First-principles data

Q: What does r²SCAN give for BaRu$_{2}$O$_{6}$ (space group P$\bar{3}$1m, #162)?
A: The elastic compliance sum S$_{11}$ + S$_{12}$ at 0 K is 4.09 1/TPa, the 0 K compliance matrix element S$_{13}$ is -2.36 1/TPa and the 0 K compliance matrix element S$_{33}$ is 12.5 1/TPa.

Q: What does r2SCAN+rVV10 give for rhombohedral Bi (space group R$\bar{3}$m, #166)?
A: The elastic compliance sum S$_{11}$ + S$_{12}$ at 0 K is 14.3 1/TPa, the 0 K compliance matrix element S$_{13}$ is -10.2 1/TPa and the 0 K compliance matrix element S$_{33}$ is 44.7 1/TPa.

Q: What does r²SCAN give for CaAl$_{2}$O(BO$_{3}$)$_{2}$ (space group R$\bar{3}$c, #167)?
A: The elastic compliance sum S$_{11}$ + S$_{12}$ at 0 K is 4.46 1/TPa, the 0 K compliance matrix element S$_{13}$ is -1.82 1/TPa and the 0 K compliance matrix element S$_{33}$ is 7.76 1/TPa.

Q: What does r²SCAN give for CuAu-ordered GaAlAs$_{2}$?
A: The elastic compliance sum S$_{11}$ + S$_{12}$ at 0 K is 8.25 1/TPa, the 0 K compliance matrix element S$_{13}$ is -3.70 1/TPa and the 0 K compliance matrix element S$_{33}$ is 12.0 1/TPa.